With r²SCAN, we obtain for GaSr (P-1, #2) a N(EF) of 0.55 per eV per atom.
Calculations on Sc2LaO4 (Cmcm, #63) with r²SCAN yield a 450 nm reflectance of 7 %, a 550 nm reflectance of 5 %, a 633 nm reflectance of 19 % and a 650 nm reflectance of 26 %.
Calculations on AlPtFeTi (F-43m, #216) with r²SCAN yield a color coordinate L* of 75, a CIELAB a* of 1, a CIE 1976 b* coordinate of -5 and a CIE 1976 a,b chroma of 5.
With r²SCAN, we obtain for La2Fe2In (Immm) a modulus of rigidity (G) of 25.7 GPa, an elastic modulus of 67.0 GPa, a Poisson ratio of 0.30, a density of 6.91 g/cm^3, an incompressibility K of 55.7 GPa and an AU of 0.43.